Relaxed structures from a DFT study of Cu on Al's site at the Al core of the 30° Shockley partial in AlAs (F-43m)

They can include metastable forms and reference structures, such as a clean host or a free molecule. Learned potentials proposed many of the starting structures, and made any amorphous part.

The defect in the dipole's cell (Al287As288Cu, charge +3, net moment 1 μB), relaxed in r2SCAN:
576
Lattice="21.4726 -19.6914 0.9582 20.3661 19.6914 -0.876 0 0 16.0645" pbc="T T T"
As 12.512 9.415 -0.369
Al 14.846 10.23 -0.261
Al 28.768 10.228 -0.316
As 14.87 12.704 -0.253
As 17.215 6.144 -0.2
As 24.181 6.134 -0.157
Al 19.536 6.954 -0.164
Al 26.483 6.964 -0.208
As 19.51 9.412 -0.191
As 26.461 9.411 -0.23
Al 21.83 10.226 -0.183
As 21.832 12.684 -0.162
Al 17.208 13.51 -0.177
Al 24.147 13.5 -0.187
As 21.939 2.855 -0.068
Al 17.284 3.688 -0.126
Al 24.238 3.681 -0.082
As 17.268 15.976 -0.106
As 24.17 15.957 -0.12
Al 19.608 16.807 -0.075
Al 15.241 0.416 0.047
As 12.997 -0.463 0.127
As 19.769 -0.415 0.066
As 26.743 -0.418 0.102
Al 22.075 0.402 0.064
As 24.586 -3.693 0.222
Al 19.903 -2.87 0.177
Al 29.02 0.46 0.151
Al 13.018 -2.925 0.277
Al 26.902 -2.874 0.273
As 29.339 -6.958 0.402
As 31.688 -3.598 0.428
Al 10.745 -6.309 0.456
Al 31.663 -6.102 0.5
As 10.78 -3.9 0.463
As 8.405 -7.024 0.585
Al 6.104 -2.904 0.697
Al 34.05 -2.816 0.744
As 6.149 -0.432 0.835
Al 3.911 0.443 0.933
As 41.257 -0.419 1.023
As 34.287 -0.34 0.987
Al 38.962 0.421 1.068
As 4.239 2.884 1.188
Al 6.601 3.681 1.263
Al 34.56 3.75 1.421
As 6.655 6.143 1.37
As 34.589 6.196 1.484
Cu 32.256 0.559 1.601
Al 9.001 6.925 1.557
Al 11.345 10.251 1.617
As 9.596 -0.618 1.748
As 11.442 2.816 1.665
As 32.278 2.924 1.657
As 13.706 6.137 1.714
Al 29.946 7.012 1.675
As 29.941 9.45 1.68
Al 13.764 3.676 1.79
As 27.654 6.16 1.796
Al 16.035 6.955 1.793
Al 23.016 6.953 1.849
As 16.019 9.419 1.758
As 22.989 9.408 1.823
Al 18.347 10.229 1.813
Al 25.3 10.225 1.786
As 18.363 12.692 1.832
As 25.297 12.677 1.806
As 18.457 2.862 1.907
As 25.405 2.858 1.934
Al 20.769 3.68 1.927
Al 27.684 3.712 1.869
As 20.704 6.135 1.854
Al 20.688 13.509 1.855
As 20.739 15.97 1.926
Al 23.062 16.803 1.914
Al 21.091 -15.98 2.138
As 16.312 -0.415 2.11
As 23.256 -0.425 2.085
Al 11.787 0.401 2.054
Al 18.615 0.41 2.074
Al 25.549 0.406 2.082
As 18.769 -16.813 2.163
As 21.15 -13.522 2.228
Al 23.477 -12.704 2.244
As 21.08 -3.692 2.194
Al 16.441 -2.871 2.214
Al 23.393 -2.88 2.209
As 30.21 -0.33 2.181
Al 16.542 -12.684 2.283
As 16.532 -10.234 2.318
As 23.497 -10.242 2.28
Al 18.851 -9.418 2.277
Al 25.825 -9.432 2.33
As 18.823 -6.963 2.266
As 25.82 -6.963 2.31
Al 14.184 -6.163 2.344
Al 21.14 -6.149 2.256
As 14.143 -3.707 2.305
As 28.119 -3.67 2.309
Al 28.148 -6.148 2.386
Al 9.565 -3.018 2.388
Al 30.44 -2.801 2.374
As 30.495 -10.284 2.476
Al 11.895 -9.445 2.455
As 11.882 -7.002 2.488
As 32.836 -6.952 2.528
Al 7.241 -6.211 2.604
Al 35.174 -6.155 2.697
As 7.255 -3.761 2.656
Al 7.498 0.411 2.725
As 35.225 -3.671 2.754
Al 37.587 -2.878 2.861
As 2.838 -0.424 2.948
As 37.763 -0.415 3.048
Al 0.552 0.423 2.989
Al 35.486 0.464 3.017
As 7.82 2.82 3.257
As 35.69 2.897 3.392
Al 33.438 6.999 3.513
Al 10.19 3.585 3.606
Al 31.098 3.772 3.636
As 10.182 6.07 3.594
As 12.512 9.412 3.646
As 31.119 6.21 3.657
Al 12.511 6.932 3.7
Al 28.775 10.247 3.7
As 14.944 2.856 3.839
As 17.209 6.136 3.817
Al 26.486 6.972 3.805
As 19.511 9.412 3.825
As 26.467 9.422 3.786
Al 14.844 10.232 3.752
Al 21.832 10.229 3.833
As 14.865 12.707 3.757
Al 17.203 13.509 3.837
Al 24.162 13.511 3.829
As 21.944 2.858 3.948
As 28.843 2.892 3.884
Al 17.273 3.677 3.894
Al 24.241 3.686 3.932
As 24.185 6.139 3.859
Al 19.533 6.952 3.853
As 21.844 12.69 3.854
As 17.257 15.974 3.906
As 24.216 15.975 3.895
Al 19.595 16.802 3.942
As 22.227 -16.81 4.14
As 19.802 -0.419 4.079
As 26.692 -0.43 4.132
Al 15.087 0.408 4.084
Al 22.096 0.406 4.081
Al 28.951 0.445 4.096
Al 17.638 -15.969 4.186
Al 24.562 -15.984 4.16
Al 20 -12.694 4.244
As 17.61 -3.696 4.218
As 24.577 -3.699 4.238
Al 19.915 -2.874 4.194
As 12.75 -0.43 4.19
As 17.68 -13.515 4.276
As 24.629 -13.525 4.255
Al 26.964 -12.716 4.326
As 20.006 -10.237 4.281
Al 15.379 -9.425 4.338
Al 22.329 -9.424 4.284
As 15.356 -6.975 4.335
As 22.309 -6.965 4.272
Al 17.665 -6.151 4.277
Al 24.631 -6.159 4.304
Al 12.959 -2.883 4.297
Al 26.894 -2.884 4.283
As 13.07 -10.257 4.426
As 26.994 -10.248 4.35
As 29.337 -6.96 4.415
As 31.685 -3.616 4.421
Al 29.328 -9.443 4.46
Al 10.69 -6.146 4.48
Al 31.664 -6.117 4.507
As 10.647 -3.659 4.492
As 8.396 -6.997 4.602
Al 6.176 -2.904 4.71
Al 34.049 -2.888 4.766
As 6.431 -0.437 4.804
Al 4.091 0.411 4.923
As 34.311 -0.412 5.027
As 41.208 -0.424 5.045
Al 38.927 0.427 5.077
As 4.268 2.867 5.195
Al 6.618 3.67 5.262
Al 34.601 3.785 5.423
As 6.663 6.135 5.374
Al 32.231 0.662 5.485
As 34.596 6.216 5.505
Al 9.005 6.924 5.566
Al 11.344 10.248 5.632
As 11.399 2.786 5.705
As 32.275 3.036 5.658
As 13.694 6.118 5.734
Al 29.947 7.003 5.681
As 29.943 9.443 5.688
Al 13.741 3.652 5.816
As 27.652 6.163 5.812
Al 16.027 6.946 5.808
As 16.014 9.413 5.771
As 22.988 9.406 5.84
Al 18.344 10.226 5.827
Al 25.299 10.221 5.802
As 18.361 12.69 5.845
As 25.292 12.672 5.827
As 18.461 2.862 5.92
Al 20.772 3.68 5.942
Al 27.677 3.718 5.878
As 20.705 6.135 5.869
Al 23.016 6.952 5.864
Al 20.688 13.509 5.867
As 20.741 15.971 5.934
Al 23.065 16.808 5.916
As 25.402 2.86 5.954
As 16.329 -0.421 6.064
As 23.248 -0.424 6.117
As 30.196 -0.409 6.146
Al 18.625 0.41 6.059
Al 25.537 0.411 6.117
As 18.758 -16.81 6.179
Al 21.083 -15.977 6.156
As 21.145 -13.52 6.244
As 21.081 -3.691 6.217
Al 16.441 -2.876 6.213
Al 23.394 -2.88 6.229
Al 16.547 -12.673 6.299
Al 23.47 -12.699 6.261
As 16.536 -10.226 6.34
As 23.493 -10.24 6.295
Al 18.853 -9.413 6.295
Al 25.822 -9.434 6.348
As 18.824 -6.96 6.288
As 25.815 -6.968 6.326
Al 14.187 -6.169 6.342
Al 21.141 -6.148 6.275
As 14.143 -3.715 6.282
As 28.111 -3.687 6.322
Al 11.662 0.387 6.272
Al 11.895 -9.451 6.433
As 11.884 -7.01 6.432
Al 28.143 -6.161 6.401
Al 30.441 -2.88 6.38
As 30.495 -10.286 6.489
As 32.835 -6.957 6.543
Al 7.236 -6.222 6.635
Al 9.539 -3.015 6.625
Al 35.177 -6.173 6.72
As 7.234 -3.777 6.711
As 35.229 -3.695 6.783
Al 37.588 -2.892 6.879
As 2.858 -0.416 6.897
Al 7.371 0.435 6.946
Al 0.561 0.422 6.963
As 37.76 -0.424 7.07
Al 35.501 0.472 7.08
As 9.543 -0.61 7.249
As 7.783 2.854 7.294
As 35.681 2.904 7.41
Al 33.439 7.031 7.532
Al 10.168 3.603 7.636
As 10.174 6.082 7.612
Al 31.085 3.803 7.69
As 31.123 6.229 7.678
Al 12.507 6.934 7.716
As 12.511 9.413 7.662
Al 28.771 10.225 7.716
As 17.214 6.145 7.832
Al 26.482 6.965 7.825
As 19.51 9.412 7.84
As 26.462 9.412 7.803
Al 14.846 10.227 7.77
Al 21.829 10.226 7.849
As 14.87 12.7 7.778
Al 24.147 13.5 7.845
As 14.967 2.858 7.852
As 28.845 2.898 7.894
Al 17.283 3.689 7.907
As 24.181 6.136 7.877
Al 19.536 6.955 7.868
As 21.832 12.684 7.87
Al 17.207 13.507 7.854
As 17.267 15.975 7.924
As 24.17 15.957 7.912
As 21.939 2.856 7.967
Al 24.236 3.684 7.952
Al 19.609 16.806 7.957
As 22.232 -16.812 8.148
As 19.767 -0.415 8.102
As 26.74 -0.427 8.136
Al 15.241 0.416 8.08
Al 22.072 0.403 8.104
Al 29 0.467 8.12
Al 17.64 -15.966 8.204
Al 24.568 -15.987 8.165
As 17.594 -3.687 8.236
Al 19.903 -2.869 8.211
As 12.997 -0.463 8.16
As 17.679 -13.514 8.292
As 24.631 -13.527 8.262
Al 20.001 -12.693 8.261
Al 26.968 -12.727 8.337
As 20.009 -10.237 8.298
Al 22.331 -9.424 8.302
As 22.313 -6.965 8.289
Al 24.635 -6.157 8.32
Al 17.656 -6.143 8.294
As 24.585 -3.695 8.255
Al 13.018 -2.925 8.31
Al 26.904 -2.887 8.301
As 26.994 -10.257 8.365
As 13.053 -10.219 8.444
Al 15.372 -9.412 8.355
As 15.342 -6.961 8.354
As 29.335 -6.968 8.432
As 31.683 -3.629 8.445
Al 29.328 -9.451 8.476
Al 10.746 -6.31 8.488
Al 31.663 -6.132 8.526
As 10.781 -3.901 8.495
As 8.406 -7.027 8.617
Al 6.105 -2.905 8.73
Al 34.048 -2.904 8.788
As 6.15 -0.433 8.867
Al 3.914 0.442 8.963
As 34.296 -0.42 9.055
As 41.246 -0.418 9.054
Al 38.95 0.424 9.094
As 4.24 2.884 9.219
Al 6.602 3.681 9.295
Al 34.604 3.795 9.449
As 6.655 6.141 9.402
As 34.597 6.223 9.516
Al 32.253 0.667 9.627
Al 9.001 6.922 9.59
As 11.441 2.815 9.697
As 32.279 3.044 9.691
As 13.705 6.137 9.747
Al 29.95 7.008 9.708
As 29.945 9.445 9.712
Al 11.344 10.244 9.65
As 9.597 -0.618 9.78
Al 13.763 3.677 9.823
As 27.657 6.161 9.829
Al 16.035 6.954 9.825
As 16.018 9.418 9.791
Al 18.347 10.228 9.844
Al 25.301 10.225 9.819
As 25.297 12.677 9.838
As 18.456 2.863 9.939
Al 27.682 3.716 9.904
As 20.703 6.137 9.887
Al 23.015 6.955 9.882
As 22.989 9.409 9.856
As 18.363 12.69 9.863
Al 20.688 13.508 9.886
Al 23.063 16.803 9.945
As 25.408 2.858 9.967
Al 20.768 3.681 9.961
As 20.74 15.969 9.956
As 16.311 -0.414 10.144
As 23.266 -0.422 10.12
Al 11.787 0.401 10.086
Al 18.613 0.412 10.108
Al 25.561 0.409 10.124
As 18.761 -16.812 10.194
Al 21.089 -15.98 10.169
As 21.084 -3.689 10.227
Al 16.441 -2.87 10.246
Al 23.397 -2.878 10.243
As 30.198 -0.413 10.176
As 21.147 -13.523 10.26
Al 16.55 -12.669 10.314
Al 23.475 -12.706 10.276
As 16.537 -10.223 10.35
As 23.494 -10.245 10.312
Al 18.854 -9.412 10.309
As 18.826 -6.958 10.298
As 25.816 -6.97 10.342
Al 21.143 -6.146 10.288
As 14.143 -3.706 10.338
As 28.112 -3.689 10.342
Al 25.822 -9.436 10.362
Al 14.184 -6.162 10.376
Al 28.143 -6.163 10.419
Al 9.565 -3.019 10.42
Al 30.443 -2.889 10.406
As 30.494 -10.288 10.509
Al 11.896 -9.444 10.487
As 11.883 -7.003 10.52
As 32.835 -6.961 10.563
Al 7.242 -6.213 10.636
Al 35.178 -6.177 10.737
As 7.255 -3.762 10.688
As 35.23 -3.698 10.802
Al 7.499 0.411 10.757
Al 37.59 -2.893 10.894
As 2.841 -0.425 10.976
Al 0.556 0.424 11.014
As 37.762 -0.423 11.079
Al 35.504 0.478 11.109
As 7.821 2.82 11.29
As 35.682 2.912 11.431
Al 10.19 3.585 11.639
As 10.181 6.07 11.627
Al 33.445 7.007 11.555
Al 31.087 3.797 11.734
As 31.124 6.221 11.702
Al 12.51 6.932 11.733
As 12.511 9.412 11.682
Al 28.777 10.244 11.733
As 17.208 6.137 11.85
Al 26.487 6.972 11.841
As 26.468 9.421 11.818
Al 14.844 10.227 11.788
As 14.867 12.7 11.798
As 14.944 2.856 11.871
As 28.847 2.892 11.916
Al 17.272 3.678 11.927
As 24.186 6.139 11.891
Al 19.532 6.953 11.886
As 19.511 9.413 11.857
Al 21.831 10.23 11.866
As 21.843 12.691 11.886
Al 17.204 13.504 11.87
Al 24.162 13.512 11.861
As 17.261 15.97 11.939
As 24.216 15.975 11.927
As 21.946 2.859 11.98
Al 24.242 3.687 11.967
Al 19.598 16.801 11.973
As 19.805 -0.417 12.111
Al 15.086 0.408 12.117
Al 22.1 0.407 12.113
As 22.227 -16.81 12.169
Al 17.642 -15.963 12.221
Al 24.562 -15.983 12.191
Al 19.917 -2.872 12.227
As 12.749 -0.43 12.222
As 26.739 -0.427 12.156
Al 29.002 0.461 12.16
As 17.679 -13.51 12.309
As 24.629 -13.525 12.287
Al 20.001 -12.692 12.277
As 20.007 -10.235 12.314
Al 22.33 -9.422 12.317
As 22.311 -6.963 12.304
Al 24.634 -6.157 12.337
Al 17.666 -6.148 12.309
As 17.612 -3.694 12.25
As 24.584 -3.695 12.271
Al 12.959 -2.883 12.33
Al 26.903 -2.886 12.322
Al 26.963 -12.716 12.359
As 26.993 -10.249 12.383
Al 15.381 -9.421 12.372
As 15.357 -6.972 12.368
As 13.072 -10.252 12.461
Al 29.328 -9.445 12.494
As 29.337 -6.963 12.45
Al 10.69 -6.147 12.512
Al 31.665 -6.125 12.545
As 10.646 -3.66 12.525
As 31.687 -3.624 12.469
As 8.397 -6.999 12.634
Al 6.176 -2.903 12.741
Al 34.055 -2.895 12.809
As 6.431 -0.437 12.836
Al 4.091 0.411 12.954
As 34.306 -0.416 13.081
As 41.222 -0.425 13.068
Al 38.947 0.43 13.105
As 4.268 2.868 13.227
Al 6.618 3.671 13.294
As 6.664 6.136 13.407
Al 34.606 3.789 13.486
As 34.599 6.22 13.546
Al 9.005 6.925 13.599
As 11.399 2.786 13.738
As 32.284 3.043 13.728
Al 29.947 7.004 13.728
As 29.943 9.444 13.725
Al 11.344 10.253 13.668
Al 32.288 0.662 13.78
Al 13.741 3.652 13.849
As 13.694 6.119 13.767
As 27.654 6.159 13.843
Al 16.027 6.945 13.842
As 16.015 9.412 13.807
Al 25.299 10.221 13.835
Al 27.682 3.714 13.927
As 20.705 6.136 13.901
Al 23.016 6.952 13.896
As 22.988 9.406 13.871
Al 18.345 10.226 13.861
As 18.362 12.69 13.879
As 25.292 12.672 13.859
Al 20.688 13.509 13.899
Al 23.065 16.809 13.948
As 18.461 2.862 13.952
As 25.405 2.858 13.982
Al 20.772 3.681 13.973
As 20.742 15.972 13.966
As 16.329 -0.421 14.096
As 23.262 -0.422 14.142
Al 18.625 0.41 14.09
Al 25.557 0.408 14.146
As 18.761 -16.808 14.21
Al 21.085 -15.976 14.186
As 21.084 -3.69 14.249
Al 16.441 -2.876 14.245
As 30.196 -0.405 14.207
As 21.146 -13.519 14.276
Al 16.55 -12.67 14.336
Al 23.472 -12.698 14.294
As 23.494 -10.239 14.328
Al 18.855 -9.412 14.328
As 18.826 -6.958 14.321
Al 21.143 -6.147 14.308
As 14.143 -3.715 14.315
Al 23.397 -2.878 14.262
Al 11.661 0.387 14.304
As 16.538 -10.223 14.373
Al 25.822 -9.432 14.381
As 25.816 -6.967 14.359
Al 14.188 -6.169 14.375
Al 28.143 -6.157 14.436
As 28.113 -3.684 14.36
Al 30.443 -2.875 14.432
As 30.496 -10.284 14.523
Al 11.895 -9.451 14.469
As 11.885 -7.01 14.466
As 32.834 -6.95 14.584
Al 7.236 -6.221 14.666
As 7.233 -3.776 14.743
Al 9.538 -3.015 14.658
Al 35.176 -6.166 14.756
As 35.23 -3.689 14.824
Al 37.593 -2.891 14.912
As 2.86 -0.415 14.928
Al 0.565 0.423 14.995
Al 7.369 0.435 14.979
As 37.807 -0.429 15.091
Al 35.55 0.448 15.139
As 9.542 -0.609 15.281
As 7.782 2.855 15.326
As 35.697 2.894 15.452
As 10.174 6.083 15.645
Al 33.433 7.025 15.574
Al 10.168 3.603 15.668
As 31.121 6.221 15.722
Al 12.507 6.936 15.749
Al 31.103 3.784 15.785
As 14.967 2.858 15.884
As 28.847 2.893 15.928
As 22.233 -16.811 16.179
Al 17.642 -15.967 16.241
Al 24.569 -15.985 16.197
As 17.683 -13.514 16.326
As 24.633 -13.526 16.294
Al 20.003 -12.693 16.295
As 20.01 -10.237 16.331
Al 22.332 -9.422 16.335
As 22.314 -6.964 16.321
Al 17.655 -6.144 16.326
As 17.594 -3.688 16.268
Al 26.97 -12.724 16.369
As 26.997 -10.254 16.397
Al 15.371 -9.415 16.389
As 15.342 -6.963 16.387
Al 24.636 -6.154 16.353
As 13.053 -10.222 16.479
Al 29.33 -9.443 16.51
